DD-PBE0 on HSE06 geometries run on monoclinic ZrO2 in P21/c, Ta on Zr's site next to Y on Zr's site, charge -1, spin 1/2, about C1 symmetry, nucleus: Y with 7 O at 2.18 to 2.37 Å, part of the defect, 3.34 Å from the atom with the most spin finished: integrated spin magnetization in the atom's Voronoi volume = 0.000 electrons
PBEsol on HSE06 geometries run on monoclinic HfO2 in P21/c, Sc on Hf's site next to interstitial Li, charge +1, spin 1/2, about C1 symmetry, nucleus: Hf with 7 O at 2.04 to 2.21 Å, 2.21 Å from the atom with the most spin finished: integrated spin magnetization in the atom's Voronoi volume = -0.009 electrons
PBEsol on HSE06 geometries run on 4H-SiC in P6_3mc, #186, Ti-N pair (TiSi–NC), 4H polytype, charge 0, spin 1/2, on the hexagonal site of C and the quasi-cubic site of Si, about Cs symmetry, nucleus: Si with 4 C at 1.83 to 1.90 Å, 3.11 Å from the atom with the most spin, mean of 2 alike finished: integrated spin magnetization in the atom's Voronoi volume = 0.011 electrons
r2SCAN on HSE06 geometries run on MgO, F-F pair (FO–FO), charge +1, spin 1/2, about D2h symmetry, nucleus: O with 6 Mg at 2.02 to 2.14 Å, 2.02 Å from the atom with the most spin, mean of 4 alike (remark: this charge is never the stable one) finished: integrated spin magnetization in the atom's Voronoi volume = 0.006 electrons